HSE06 hybrid DFT run on CuAlTeSe (Cc, no. 9) finished: theoretical band gap = 2.17 eV
HSE06+D3 run on P₄O₃ (Pnma, no. 62) finished: theoretical band gap = 2.94 eV